{"formula": "Al1 N1 Zr3", "sg": "Cmcm", "xc": "GGA-PBE", "formation energy [eV atom⁻¹]": -1.0}
{"formula": "C12 Hg1 Li1", "sg": "P6/mmm", "xc": "SevenNet-0 (machine-learned potential)", "formation energy [eV atom⁻¹]": -0.1}
{"formula": "Al6 Co2 Cu1 Ni3", "sg": "Cm", "xc": "RPBE", "remark": "doubtful: it includes the strain energy of another functional's geometry", "formation energy [eV atom⁻¹]": -0.5}
{"formula": "Sc3AlN4", "sg": "R-3m", "xc": "DFT-LDA", "formation energy [eV atom⁻¹]": -2.2}
{"formula": "Nb1 O6 Ru1 Sr2", "sg": "P4/mmm", "xc": "SevenNet-l3i5 (machine-learned potential)", "formation energy [eV atom⁻¹]": -2.3}
{"formula": "InAlAsBi", "sg": "P3m1", "xc": "DFT-LDA", "formation energy [eV atom⁻¹]": -0.1}
{"formula": "Cd1 S1 Se1 Zn1", "sg": "P3m1", "xc": "GGA-PBEsol", "formation energy [eV atom⁻¹]": -0.6}
{"formula": "niobium mononitride", "sg": "P63mc", "xc": "GGA-PBE", "remark": "doubtful: it includes the strain energy of another functional's geometry", "formation energy [eV atom⁻¹]": -0.8, "observed": "NbN (phase not stated): formation enthalpy = -237.42 kJ/mol (298 K)"}
{"formula": "BiIn2GaO6", "sg": "R3", "xc": "GGA-PBEsol", "remark": "doubtful: it includes the strain energy of another functional's geometry", "formation energy [eV atom⁻¹]": -1.6}
{"formula": "Ge1 O2 Zn1", "sg": "Cmc21", "xc": "MACE-MPA-0 (machine-learned potential)", "formation energy [eV atom⁻¹]": -1.3}
{"formula": "skutterudite LaRu4P12", "xc": "PET-OMAD-S (machine-learned potential)", "formation energy [eV atom⁻¹]": -0.8}
{"formula": "Ba1 Hf1 Lu2", "sg": "P-6m2", "xc": "PET-MAD-S 1.6 (machine-learned potential)", "formation energy [eV atom⁻¹]": 0.2}
{"formula": "Ir3CrO6", "sg": "Cmmm", "xc": "PBE+U", "formation energy [eV atom⁻¹]": -1.2}
{"formula": "tetragonal WO3", "sg": "P4/ncc", "xc": "r2SCAN meta-GGA", "remark": "doubtful: it includes the strain energy of another functional's geometry", "formation energy [eV atom⁻¹]": -2.3, "observed": "WO3 (P21/c): formation enthalpy = -201.45 kcal/mol (298 K, yellow form)"}
{"formula": "cubic perovskite CsHgF3", "sg": "Pm-3m", "xc": "GGA-PBE", "formation energy [eV atom⁻¹]": -2.0}
{"formula": "Cl6 Li1 Lu1 Rb2", "sg": "R-3m", "xc": "DFT-LDA", "formation energy [eV atom⁻¹]": -2.3}